DFT results

Q: What does PBE+D3 give for a neutral Ga_S center in β-GaS (sulfur-rich, 32 atoms/cell) (remark: doubtful: it includes the strain energy of another functional's geometry)?
A: The defect formation energy is 5.0 eV.

Q: What does SevenNet-0 (machine-learned potential) give for a neutral v_Si center (site 3 of 5) in GeSi₅N₈ (Pm) (28-atom cell, chemical potentials of the pure elements)?
A: The defect formation energy is 10.9 eV.

Task: estimate the LAK result for a neutral Hf_Ga center in Hf₅Ga₃ (P6₃/mcm) (gallium-rich, 32 atoms/cell) (remark: doubtful: it includes the strain energy of another functional's geometry).
Answer: defect formation energy 3.7 eV

Q: What does r2SCAN+rVV10 give for a neutral Lu_Ag center in Lu₂IrAgBi₂ (R3m) (24-atom cell, chemical potentials of the pure elements) (remark: doubtful: it includes the strain energy of another functional's geometry)?
A: The defect formation energy is 2.9 eV.

Task: estimate the SCAN result for a neutral P-on-Ga antisite in Ga2Al3P5 (Imm2) (30-atom cell, from the pure elements) (remark: doubtful: it includes the strain energy of another functional's geometry).
Answer: defect formation energy 3.0 eV

Q: What does r2SCAN+rVV10 give for a neutral W_Te center in NbWS₂Te₂ (P-6m2) (24-atom cell, chemical potentials of the pure elements) (remark: doubtful: it includes the strain energy of another functional's geometry)?
A: The defect formation energy is 2.8 eV.

Task: estimate the DFT-LDA result for a neutral v_Si center in CaF2-type CoSi₂ (silicon-rich, 24 atoms/cell).
Answer: defect formation energy 2.8 eV

Q: What does PET-OMAD-S (machine-learned potential) give for a neutral Mo-on-Zr antisite (site 2 of 3) in Zr3WMo2N6 (P1) (36-atom cell, from the pure elements)?
A: The defect formation energy is 2.1 eV.